At the HSE06@PBE level, AlCaSiH (No. 156) (on the lattice of SrAlSiH) shows a calculated band gap of 0.93 eV.